Computed values

Si₆TaTiV in P2, -3% biaxial strain in the (001) plane by AM05 -> electronic density of states near the Fermi level (within about 0.2 eV) 0.266 states/eV per atom, E(ε) − E(0) 38.60 meV/atom, mean in-plane stress σ_∥ (positive = tensile) -15.99 GPa
D019 Al₃Y in P6₃/mmc by PBE -> electronic density of states near the Fermi level (within about 0.2 eV) 0.335 states/eV per atom
HfN₂W in P3m1 by r²SCAN -> electronic density of states near the Fermi level (within about 0.2 eV) 0.233 states/eV per atom, average electron speed at the Fermi level 2.134 10⁵ m/s
AuIn₂Sn in P3̄m1 by LDA -> electronic density of states near the Fermi level (within about 0.2 eV) 0.458 states/eV per atom, average electron speed at the Fermi level 9.038 10⁵ m/s
Al₄Sr in I4/mmm, on the lattice of SrGa4 by PBEsol -> electronic density of states near the Fermi level (within about 0.2 eV) 0.260 states/eV per atom, directionally averaged bare plasma frequency 4.291 eV, ab-plane unscreened plasma frequency 4.934 eV, unscreened plasma frequency along c 2.563 eV, ρ × λ (directional average) 21.33 10⁻¹⁶ Ω m², in-plane ρ_0 × λ (⊥ c) 16.70 10⁻¹⁶ Ω m²
P₂Y in P6/mmm by PBEsol -> electronic density of states near the Fermi level (within about 0.2 eV) 0.393 states/eV per atom, average electron speed at the Fermi level 9.210 10⁵ m/s
CuO in P42/mmc, -2.25% biaxial strain in the (001) plane, other dimensions held by LDA -> electronic density of states near the Fermi level (within about 0.2 eV) 0.551 states/eV per atom, average electron speed at the Fermi level 3.079 10⁵ m/s, E(ε) − E(0) 12.15 meV/atom, mean in-plane stress σ_∥ (positive = tensile) -8.298 GPa
RhCo2Ni in Pmm2, +2.4% uniaxial strain along [010], other dimensions held by PBE -> electronic density of states near the Fermi level (within about 0.2 eV) 1.058 states/eV per atom, spin polarisation of the electronic states near the Fermi level -47.44 %, largest atomic spin magnetic moment 1.867 Bohr magnetons, E(ε) − E(0) 7.431 meV/atom, applied uniaxial stress (σ > 0 for tension) 8.406 GPa
Li2MgSb in P4/mmm, on the lattice of Li2MgBi by r²SCAN -> electronic density of states near the Fermi level (within about 0.2 eV) 0.192 states/eV per atom, average electron speed at the Fermi level 8.653 10⁵ m/s
Br₂MoP₂W in P6̄m2, at 2 GPa by PBEsol -> electronic density of states near the Fermi level (within about 0.2 eV) 0.912 states/eV per atom
C₂HfZr in P4/mmm, -0.5% uniaxial strain along [001] by PBE -> electronic density of states near the Fermi level (within about 0.2 eV) 0.140 states/eV per atom, E(ε) − E(0) 0.474 meV/atom, applied uniaxial stress (σ > 0 for tension) -2.275 GPa
AlCu₂Ru in F4̄3m by revPBE -> electronic density of states near the Fermi level (within about 0.2 eV) 0.394 states/eV per atom, average electron speed at the Fermi level 4.886 10⁵ m/s
WNbSiGe in Pmm2 by PBE -> electronic density of states near the Fermi level (within about 0.2 eV) 0.507 states/eV per atom
SrZn₅ in P6/mmm by WC -> electronic density of states near the Fermi level (within about 0.2 eV) 0.355 states/eV per atom
Al₂CS in R3̄m by PW91 -> electronic density of states near the Fermi level (within about 0.2 eV) 0.033 states/eV per atom
B2 CoAl in Pm-3m by AM05 -> electronic density of states near the Fermi level (within about 0.2 eV) 0.421 states/eV per atom, average electron speed at the Fermi level 3.271 10⁵ m/s